With HSE06 + one-dimensional multiphonon theory, we obtain for Ag in an interstitial position in GaN (total magnetization (μB): 1 for q = +2, 0 for q = +1) (remark: such values missed their lab check badly, and real capture can be far faster) a direct multiphonon hole capture cross-section at 300 K, charge state +1 of 5.8e-18 cm², a direct multiphonon hole capture cross-section at 150 K, charge state +1 of 1.2e-18 cm², a direct multiphonon hole capture cross-section at 450 K, charge state +1 of 1.2e-17 cm², a hole capture coefficient C_p at 300 K by direct multiphonon capture, initial charge state +1 of 5.8e-11 cm³/s and a thermal activation energy of σ_p near 300 K, hole capture by the defect in charge state +1 of 0.05 eV.
With HISS + one-dimensional multiphonon theory with HSE06 coupling, we obtain for F on the O site in low quartz (SiO2) (spin-polarized, total moment 1 μB at charge state 0 and 0 μB at charge state -1, not the lowest-energy structure but a metastable one at charge state 0) (remark: one charge is never the lowest (negative U); it has rearranged away from the named sites; one vibration describes it poorly; from an extrapolated curve; other routes probably dominate; such values missed their lab check badly, and real capture can be far faster) a direct multiphonon hole capture cross-section at 300 K, charge state -1 of 1.4e-21 cm².
With HSE06 + one-dimensional multiphonon theory, we obtain for O in an interstitial position in 4H-SiC [P63mc] (spin-polarized, total moment 1 μB at charge state -1 and 0 μB at charge state -2, not the lowest-energy structure but a metastable one at charge state -1) (remark: one charge is never the lowest (negative U); the carrier changes its orbital on the way; from an extrapolated curve; near or past the s-wave limit, so it only shows fast capture; such values missed their lab check badly, and real capture can be far faster) a direct multiphonon hole capture cross-section at 300 K, charge state -2 of 3.2e-13 cm², a direct multiphonon hole capture cross-section at 150 K, charge state -2 of 5.7e-13 cm², a direct multiphonon hole capture cross-section at 450 K, charge state -2 of 2.4e-13 cm², a hole capture coefficient C_p at 300 K by direct multiphonon capture, initial charge state -2 of 2.9e-06 cm³/s and a thermal activation energy of σ_p near 300 K, hole capture by the defect in charge state -2 of -0.02 eV.
Calculations on Sr on the Hf site in m-HfO2 (spin-polarized, total moment 0 μB at charge state 0 and 1 μB at charge state -1, not the lowest-energy structure but a metastable one at charge state 0) with DD-r2SCAN + one-dimensional multiphonon theory with HSE06 coupling (remark: one charge is never the lowest (negative U); the host also self-traps holes; other routes probably dominate; such values missed their lab check badly, and real capture can be far faster) yield a direct multiphonon hole capture cross-section at 300 K, charge state -1 of 5.4e-18 cm².
Calculations on Cr on Si's site in diamond cubic Si [Fd-3m] (net spin 2 μB at charge 0 and 3 μB at charge -1) with HSE06 + one-dimensional multiphonon theory (remark: may be a broken-symmetry spin state; from an extrapolated curve; such values missed their lab check badly, and real capture can be far faster) yield a direct non-radiative multiphonon capture cross-section for electrons at 300 K, defect initially in charge state 0 of 1.2e-15 cm², a direct non-radiative multiphonon capture cross-section for electrons at 150 K, defect initially in charge state 0 of 9.5e-16 cm², a direct non-radiative multiphonon capture cross-section for electrons at 450 K, defect initially in charge state 0 of 1.2e-15 cm², a C_n (300 K, direct multiphonon capture, defect charge q = 0 before capture) of 2.5e-08 cm³/s and a local Arrhenius activation energy of the electron-capture cross-section σ_n at about 300 K, trap charge 0 before capture of 0.00 eV.
With HSE06 + one-dimensional multiphonon theory, we obtain for H in an interstitial position in β-Si3N4 [P63/m] (spin-polarized, total moment 0 μB at charge state +1 and 1 μB at charge state 0, not the lowest-energy structure but a metastable one at charge state 0) (remark: one charge is never the lowest (negative U); from an extrapolated curve; other routes probably dominate; near or past the s-wave limit, so it only shows fast capture; such values missed their lab check badly, and real capture can be far faster) a direct non-radiative multiphonon capture cross-section for electrons at 300 K, defect initially in charge state +1 of 6.7e-15 cm², a direct non-radiative multiphonon capture cross-section for electrons at 150 K, defect initially in charge state +1 of 6.7e-15 cm², a direct non-radiative multiphonon capture cross-section for electrons at 450 K, defect initially in charge state +1 of 8.4e-15 cm², a C_n (300 K, direct multiphonon capture, defect charge q = +1 before capture) of 9.3e-08 cm³/s and a local Arrhenius activation energy of the electron-capture cross-section σ_n at about 300 K, trap charge +1 before capture of 0.01 eV.
Calculations on a defect pair of H in an interstitial position and W on the In site in InGaZnO4 [P2/m] (ordered-cation cell, In site, coordination number 6 (O), d_avg = 2.19 Å, M = 1 μB (q = +3), M = 2 μB (q = +2)) with r2SCAN + one-dimensional multiphonon theory with HSE06 coupling (remark: the pair isn't bound at some charges; from an extrapolated curve; other routes probably dominate; such values missed their lab check badly, and real capture can be far faster) yield a direct non-radiative multiphonon capture cross-section for electrons at 300 K, defect initially in charge state +3 of 3.4e-17 cm².